Calculated properties

Formula; Symmetry; Method; Result
Ca2Cu7Ga; P-4m2; r2SCAN meta-GGA; "PDOS(EF) of calcium 3d orbitals per eV per atom of Ca 0.38; PDOS(EF) of copper 3d orbitals per eV per atom of Cu 0.11; PDOS(EF) of gallium 4s orbitals per eV per atom of Ga 0.072; PDOS(EF) of gallium 4p orbitals per eV per atom of Ga 0.82"
Mg2RhAg2; Cmmm; r2SCAN meta-GGA; "PDOS(EF) of rhodium 4d orbitals per eV per atom of Rh 0.26; PDOS(EF) of silver 4d orbitals per eV per atom of Ag 0.022"
YSc4Sb5; Immm; r2SCAN+rVV10; "PDOS(EF) of yttrium 4d orbitals per eV per atom of Y 0.17; PDOS(EF) of scandium 3d orbitals per eV per atom of Sc 0.18; PDOS(EF) of antimony 5s orbitals per eV per atom of Sb 0.001; PDOS(EF) of antimony 5p orbitals per eV per atom of Sb 0.082"
SrCaMg2Bi4; I4mm; r2SCAN+rVV10; "PDOS(EF) of strontium 4d orbitals per eV per atom of Sr 0.29; PDOS(EF) of calcium 3d orbitals per eV per atom of Ca 0.28; PDOS(EF) of bismuth 6s orbitals per eV per atom of Bi 0.010; PDOS(EF) of bismuth 6p orbitals per eV per atom of Bi 0.28"